Ti6Cu4InPb5 (Amm2, No. 38) / r2SCAN+rVV10 (remark: doubtful: the cell and its end members may not have kept one structure) / alloy formation enthalpy from the P-62m parent compounds Ti3Cu2In3 and Ti3Cu2Pb3 3.450 meV per atom
Ti6Cu4In5Pb (Amm2, No. 38) / HISS (remark: doubtful: the cell and its end members may not have kept one structure) / alloy formation enthalpy from the P-62m parent compounds Ti3Cu2In3 and Ti3Cu2Pb3 4.154 meV per atom